Q: What does r2SCAN give for Al1 Co1 Ni2 (I4/mmm)?
A: The interband ε2 (3 eV) is 10 and the interband ε2 (5 eV) is 7.2.

Task: estimate the r2SCAN result for Ag1 Au1 C2 Zr4 (Amm2).
Answer: interband ε2 (3 eV) 11 and interband ε2 (5 eV) 9.2

Q: What does r2SCAN give for inverse perovskite Ti3InC?
A: The interband ε2 (0.5 eV) is 25, the interband ε2 (0.75 eV) is 26, the interband ε2 (1 eV) is 20, the interband ε2 (1.25 eV) is 18, the interband ε2 (1.5 eV) is 15 and the interband ε2 (2 eV) is 17.

Q: What does r2SCAN give for Ge2 Mg1 Ni3 (P63/mmc)?
A: The interband ε2 (3 eV) is 10 and the interband ε2 (5 eV) is 8.6.